r²SCAN predicts that CrB-type ScSi has a shear modulus of 76 GPa and a Young's modulus of 185 GPa.

r²SCAN gives ScZrVFe3 (P63mc) a shear modulus of 62 GPa and a Young's modulus of 156 GPa.

r2SCAN+U predicts that NiIrSbO6 (P42nm) has a shear modulus of 103 GPa and a Young's modulus of 267 GPa.

r²SCAN gives Mg19SbCN9S2 (P63/mmc) a shear modulus of 61 GPa and a Young's modulus of 152 GPa.

r²SCAN gives Hf3VPd4Sn4 (P-43m) a shear modulus of 55 GPa and a Young's modulus of 145 GPa.

r2SCAN+rVV10 gives ZnAl4As4Se (R3m) a shear modulus of 41 GPa and a Young's modulus of 105 GPa.

r²SCAN predicts that Sr3AsP (R3c) has a shear modulus of 16 GPa and a Young's modulus of 41 GPa.

r²SCAN predicts that Li4AgNiO3 (P4/mmm) has a shear modulus of 31 GPa and a Young's modulus of 83 GPa.

r²SCAN predicts that LuFe6Ga6 (Immm) has a shear modulus of 73 GPa and a Young's modulus of 185 GPa.

r²SCAN gives ordered Mg0.25Zn0.75Se (P-43m) a shear modulus of 26 GPa and a Young's modulus of 67 GPa.

r²SCAN predicts that CaTiN2 (Pmmn) has a shear modulus of 59 GPa and a Young's modulus of 153 GPa.

r²SCAN gives TaAu2 (P6/mmm) a shear modulus of 65 GPa and a Young's modulus of 177 GPa.

r2SCAN+U predicts that La7Ti4OsO21 (P3c1) has a shear modulus of 76 GPa and a Young's modulus of 197 GPa.

r2SCAN+U gives CuCrO4 (Cmcm) a shear modulus of 41 GPa and a Young's modulus of 106 GPa.

r²SCAN predicts that Be2As2O7 (P-1) has a shear modulus of 129 GPa and a Young's modulus of 318 GPa.

r2SCAN+rVV10 predicts that Tl4SnS4 (C2/m) has a shear modulus of 14 GPa and a Young's modulus of 37 GPa.